DFT results

r2SCAN meta-GGA predicts that V2WTa2 (space group R-3m) has a c-axis resistivity scaling figure of merit (ρ_0λ) of 5.593 10⁻¹⁶ Ω m².
r2SCAN meta-GGA predicts that Pt2ZnGa2 (space group P-3m1) has a c-axis resistivity scaling figure of merit (ρ_0λ) of 14.48 10⁻¹⁶ Ω m².
r2SCAN meta-GGA gives Zn2Ag2Al (space group I4/mmm) a c-axis resistivity scaling figure of merit (ρ_0λ) of 11.15 10⁻¹⁶ Ω m².
r2SCAN meta-GGA predicts that LaAg2SnGe (space group I4mm) has a c-axis resistivity scaling figure of merit (ρ_0λ) of 25.77 10⁻¹⁶ Ω m².
r2SCAN meta-GGA predicts that ScNbSn (space group P4/nmm) (with the lattice vectors of ScNbGe) has a c-axis resistivity scaling figure of merit (ρ_0λ) of 13.29 10⁻¹⁶ Ω m².
r2SCAN meta-GGA predicts that LaRu2B2 (space group I4/mmm) has a c-axis resistivity scaling figure of merit (ρ_0λ) of 42.94 10⁻¹⁶ Ω m².
r2SCAN meta-GGA gives CaScPt2Al (space group I-4m2) a c-axis resistivity scaling figure of merit (ρ_0λ) of 16.14 10⁻¹⁶ Ω m².
r2SCAN meta-GGA gives Al3Au2Zn (space group P4/mmm) a c-axis resistivity scaling figure of merit (ρ_0λ) of 33.67 10⁻¹⁶ Ω m².